Simulation summary

Formula, Symmetry, Method, Modulus of elasticity in shear [GPa], Young's modulus of elasticity [GPa]
orthorhombic BaInLaO4, Pca2_1, r2SCAN meta-GGA, 44, 116
monoclinic Te3Tl2Zr, C2/m, r2SCAN+rVV10, 19, 48
triclinic Cu28La3O48Si, P1, r2SCAN+U, 85, 220
beta′-LiO12P3Zr2, -, r2SCAN+rVV10, 45, 112